Task: estimate the r2SCAN+rVV10 result for single Zn atom on Se-deficient freestanding monolayer 1H-WSe2, one Se atom removed from the top surface (adsorption site on approach from below) (remark: this method missed its lab check).
Answer: height above the sheet's mid-plane -4.55 Å